Calculated properties

- NiFe3Zr8 in P422, no. 89: r2SCAN meta-GGA enthalpy of formation -0.04 eV/atom
- Mo6SiAs in Pm-3, no. 200: BLYP DOS near EF (about ±0.2 eV) 0.555 states/eV per atom
- Zn7CdS5Se3 in P3m1, no. 156, with the lattice vectors of MgZn7S5Se3: r2SCAN meta-GGA ⟨dNN⟩ 2.361 Å, Cd-site bond length averaged over the 4 nearest neighbours 2.549 Å
- RhRuZr4 in P4/mmm, no. 123: HSE06 hybrid DFT DOS near EF (about ±0.2 eV) 0.577 states/eV per atom
- PdCo2FeN in P4/mmm, no. 123, +3.38% [110]/[001] shear strain: OFR2 DOS near EF (about ±0.2 eV) 0.659 states/eV per atom, electron spin polarization in an energy window around EF -59.87 %, max. atomic spin moment ms 2.781 Bohr magnetons, E_strained − E_unstrained 3.147 meV atom⁻¹, shearing stress (τ) 2.679 GPa
- La2OS2 in P4/nmm, no. 129: TASK electron band mass 0.51 m₀
- Y2FeZnC in P4/mmm, +1.2% uniaxial strain along [110]: DFT (PBEsol) volume per atom 17.5 Å3/atom
- Bi2ZnK4 in R-3m, no. 166: PET-OMAD-S (machine-learned potential) incompressibility 12 GPa
- Cu3Ag2Ta in P4mm, no. 99, under an applied pressure of 8 GPa: r2SCAN meta-GGA volume per atom 13.8 Å3/atom
- As2SSe2 in R-3m, no. 166, -2.25% (0001) biaxial strain: DFT-LDA theoretical min. direct gap 0.456 eV
- SnSeS4 in P2/m, no. 10: HSE06 hybrid DFT theoretical band gap Eg 1.62 eV
- WO3 in P-421m, +0.75% biaxial strain in the (001) plane: B3LYP theoretical band gap Eg 3.11 eV [lab value: unstrained WO3 (P21/c): band gap 2.72 eV]